Ba3Pt4In2Ga2 [P-3m1] | r2SCAN | DOS at the Fermi level: 0.53 per eV per atom
CaYNi [Cmcm] | r2SCAN | DOS at the Fermi level: 0.71 per eV per atom
V5Mo [Cmmm] | r2SCAN | DOS at the Fermi level: 1.34 per eV per atom
Y5Al3C4 [P4/mbm] | r2SCAN | DOS at the Fermi level: 0.35 per eV per atom
La3Zn2Ge4 [C2/m] | r2SCAN | DOS at the Fermi level: 0.33 per eV per atom
YRh4B [P6/mmm] | r2SCAN | DOS at the Fermi level: 0.84 per eV per atom
MgIn [Pmma] | r2SCAN | DOS at the Fermi level: 0.32 per eV per atom
Ce4O4Se3 [Amm2] | r2SCAN | DOS at the Fermi level: 0.37 per eV per atom
YCoNiSi2 [I-4m2] | r2SCAN | DOS at the Fermi level: 0.38 per eV per atom
Cr4RhIr3 [Pmma] | r2SCAN | DOS at the Fermi level: 0.76 per eV per atom
Y3Zn4Si4 [Immm] | r2SCAN | DOS at the Fermi level: 0.26 per eV per atom
Y6RhTe5 [C2/m] | r²SCAN+rVV10 | DOS at the Fermi level: 0.47 per eV per atom